Computed values

| Crystal | Case | Method | Remark | Result |
|---|---|---|---|---|
| bare copper(111) | reaction MoO2Cl2 → MoO2Cl* + Cl* at a full inhibitor layer of acetylacetone (enol) (bound by Hacac → C5H7O2* + ½ H2; 2.7 per nm²), 1.48 nm² cell, gas at 10 Pa | transition-state theory on r²SCAN+rVV10 | not checked against measurements; from a constrained structure, not a true saddle; the inhibitors move aside, over an unknown barrier; the top may be a constrained point on the way into the layer; with estimated vibrations | log10 k_r (reverse reaction, k_r in s⁻¹) at 400 °C 1.5 |
| bare tungsten(110) | reaction MoCp2H2 → C10H11Mo* + H* (by C-H scission; MoCp2H2 = bis(cyclopentadienyl)dihydridomolybdenum) at a full inhibitor layer of acetic acid (bound by AcOH → C2H3O2* + ½ H2; 7.4 per nm²), less one molecule per cell,, 1.48 nm² cell, gas at 10 Pa | transition-state theory on rev-vdW-DF2//r²SCAN+rVV10 | not checked against measurements; a higher saddle may lie on the way; a product has no bond to the surface, and might desorb; with estimated vibrations | log10 k_r (reverse reaction, k_r in s⁻¹) at 250 °C -4.0 |
| bare ruthenium(0001) | reaction RuO4 → RuO3* + O* at a full inhibitor layer of acetic acid (bound by AcOH → C2H3O2* + ½ H2; 7.6 per nm²), less one molecule per cell,, 1.57 nm² cell, gas at 10 Pa | transition-state theory on rev-vdW-DF2//r²SCAN+rVV10 | not checked against measurements; with estimated vibrations | log10 k_r (reverse reaction, k_r in s⁻¹) at 250 °C 9.1 |
| clean TiN(100) | reaction MoF6 → MoF6* (between the inhibitors) at a full inhibitor layer of butanal (bound by butanal → C4H7O* + ½ H2; 5.6 per nm²), 1.78 nm² cell, gas at 10 Pa | transition-state theory on r²SCAN+rVV10 | not checked against measurements; from a constrained structure, not a true saddle; the top may be a constrained point on the way into the layer; with estimated vibrations | log10 k_r (reverse reaction, k_r in s⁻¹) at 400 °C -7.0; log10 of the reaction probability per surface collision at 400 °C -0.1 |
| amorphous Si3N4 with 4.3 NH2 and 4.3 NH per nm² | reaction [C5HF6O2]* + RuO4 → [C5HF6O2]O2RuO2* at a full inhibitor layer of hexafluoroacetylacetone (enol) (bound by Hhfac + NH2* → C5HO2F6* + NH3; 1.7 per nm²), 1.16 nm² cell, gas at 10 Pa | transition-state theory on r²SCAN+rVV10 | not checked against measurements; its edge-sharing tetrahedra may be unusually reactive; its electronic state is in doubt; one patch of a glass that a learned potential made; the slab has a lower form; with estimated vibrations | log10 k_r (reverse reaction, k_r in s⁻¹) at 250 °C 1.3 |
| amorphous Al2O3 surface bearing 7.2 OH groups per nm² | reaction O-H* + Mo(NtBu)2(NMe2)2 → O-Mo(NtBu)2(NMe2)* + HNMe2 (Mo(NtBu)2(NMe2)2 = bis(tert-butylimido)bis(dimethylamido)molybdenum) at a full inhibitor layer of acetylacetone (enol) (bound by Hacac + OH* → C5H7O2* + H2O; 3.6 per nm²), 1.11 nm² cell, gas at 10 Pa | transition-state theory on ωB97M-V//r²SCAN+rVV10 | not checked against measurements; a surface atom is drawn up, over an unknown barrier; an unconfirmed saddle; one patch of a glass that a learned potential made; the slab has a lower form; with estimated vibrations | log10 k_r (reverse reaction, k_r in s⁻¹) at 250 °C 7.9; log10 of the reaction probability per surface collision at 250 °C -16.1 |
| amorphous HfO2 surface bearing 6.7 OH groups per nm² | reaction O-H* + HfCp(NMe2)3 → O-Hf(C5H5)(NMe2)2* + HNMe2 (HfCp(NMe2)3 = (cyclopentadienyl)tris(dimethylamido)hafnium) at a full inhibitor layer of 3-hexyne (bound by hexyne + H* → C6H11*; 2.5 per nm²), less one molecule per cell,, 1.19 nm² cell, gas at 10 Pa | transition-state theory on HSE06-D3(BJ)//r²SCAN+rVV10 | not checked against measurements; a spectator ligand has slipped on or left its metal; one patch of a glass that a learned potential made; with estimated vibrations | log10 k_r (reverse reaction, k_r in s⁻¹) at 250 °C 12.7 |
| bare molybdenum(110) | reaction MoCl5 → MoCl4* + Cl* at a full inhibitor layer of isopropanol (bound by iPrOH → C3H7O* + ½ H2; 3.9 per nm²), 1.54 nm² cell, gas at 10 Pa | transition-state theory on rev-vdW-DF2//r²SCAN+rVV10 | not checked against measurements; other bonds change too; the inhibitors move aside, over an unknown barrier; with estimated vibrations | log10 k_r (reverse reaction, k_r in s⁻¹) at 400 °C 11.7; log10 of the forward rate per site in s⁻¹ at 400 °C, ignoring the reverse reaction 4.1 |
| amorphous SiO2 surface bearing 4.1 OH groups per nm² | reaction O-H* + HfCp(NMe2)3 → O-Hf(C5H5)(NMe2)2* + HNMe2 (HfCp(NMe2)3 = (cyclopentadienyl)tris(dimethylamido)hafnium), 1.45 nm² cell, gas at 10 Pa | transition-state theory on optB88-vdW//r²SCAN+rVV10 | r2SCAN+rVV10 missed its lab check on sticking probabilities; one patch of a glass that a learned potential made; the slab has a lower form | log10 k_r (reverse reaction, k_r in s⁻¹) at 250 °C 9.4; log10 of the reaction probability per surface collision at 250 °C 0.0 |